Relaxed structures from a DFT study of the reaction SiH4* → SiH3* + H* on Ir(211) precovered with 14.6 F per nm²

They can include metastable forms and reference structures, such as a clean host or a free molecule. Learned potentials proposed many of the starting structures, and made any amorphous part.

A slab (F16Ir72), relaxed in rev-vdW-DF2 with the first 36 atoms held:
88
Lattice="10.5678 0 0 -2.1136 10.3543 0 0 0 25" pbc="T T F"
Ir 9.511 0.863 6
Ir 7.397 2.589 6
Ir 5.284 4.314 6
Ir 3.17 6.04 6
Ir 1.057 7.766 6
Ir -1.057 9.492 6
Ir 3.523 0 6.788
Ir 1.409 1.726 6.788
Ir -0.705 3.451 6.788
Ir 7.75 5.177 6.788
Ir 5.636 6.903 6.788
Ir 3.523 8.629 6.788
Ir 5.988 0.863 7.575
Ir 3.875 2.589 7.575
Ir 1.761 4.314 7.575
Ir -0.352 6.04 7.575
Ir 8.102 7.766 7.575
Ir 5.988 9.492 7.575
Ir 0 0 8.363
Ir 8.454 1.726 8.363
Ir 6.341 3.451 8.363
Ir 4.227 5.177 8.363
Ir 2.114 6.903 8.363
Ir 0 8.629 8.363
Ir 2.466 0.863 9.151
Ir 0.352 2.589 9.151
Ir 8.806 4.314 9.151
Ir 6.693 6.04 9.151
Ir 4.579 7.766 9.151
Ir 2.466 9.492 9.151
Ir 7.045 0 9.938
Ir 4.932 1.726 9.938
Ir 2.818 3.451 9.938
Ir 0.705 5.177 9.938
Ir -1.409 6.903 9.938
Ir 7.045 8.629 9.938
Ir 9.491 0.856 10.697
Ir 7.373 2.567 10.735
Ir 5.268 4.295 10.73
Ir 3.15 6.013 10.729
Ir 1.041 7.743 10.733
Ir -1.055 9.464 10.705
Ir 1.396 1.691 11.467
Ir 9.837 3.449 11.474
Ir 7.739 5.171 11.501
Ir 5.623 6.893 11.503
Ir 3.515 8.624 11.5
Ir 1.401 10.338 11.512
Ir 5.979 0.878 12.35
Ir 3.854 2.584 12.345
Ir 1.773 4.321 12.33
Ir 8.099 7.77 12.32
Ir 5.994 9.492 12.317
Ir -0.333 6.033 12.354
Ir 8.495 1.759 13.047
Ir 4.265 5.225 13.045
Ir 0.024 8.674 13.045
Ir 8.434 10.344 13.03
Ir 6.378 3.507 13.056
Ir 2.167 6.96 13.052
Ir 0.35 2.556 13.738
Ir 2.407 0.867 13.801
Ir 8.826 4.32 13.796
Ir 6.716 6.067 13.793
Ir 4.601 7.803 13.789
Ir 2.488 9.519 13.808
Ir 4.794 1.63 14.623
Ir 2.678 3.312 14.605
Ir 0.623 4.989 14.62
Ir 9.08 6.84 14.599
Ir 7.079 8.672 14.586
Ir 4.918 10.291 14.602
F 8.38 1.454 15.14
F 6.091 3.183 15.093
F 3.972 4.884 15.078
F 1.895 6.577 15.078
F -0.166 8.347 15.099
F 1.864 0.464 15.621
F 8.473 3.895 15.639
F 6.377 5.706 15.645
F 4.301 7.396 15.636
F 2.154 9.086 15.645
F 5.923 0.747 16.17
F 3.716 2.401 16.225
F -0.476 5.904 16.165
F 8.072 7.819 16.187
F 6.028 9.432 16.197
F 1.568 4.082 16.255
